HSE06 ΔSCF on r2SCAN geometries run on alpha-alumina in R3̄c, defect pair of F incorporated on the O sublattice and F incorporated on the O sublattice (F_O–F_O), charge 0, atom: Al with 4 O at 1.86 to 2.06 Å and 1 F at 2.41 Å, 2.4 Å from the defect (remark: such values missed their lab check, which had only other elements) finished: Al 2p core-level shift (CLS) referenced to the ideal bulk crystal = -1.58 eV
HSE06 ΔSCF on r2SCAN geometries run on aluminum nitride, defect pair of a N vacancy and an Al vacancy (V_N–V_Al), charge 0, atom: Al with 4 N at 1.81 to 2.28 Å, 2.6 Å from the defect (remark: such values missed their lab check, which had only other elements) finished: Al 2p core-level shift (CLS) referenced to the ideal bulk crystal = 0.78 eV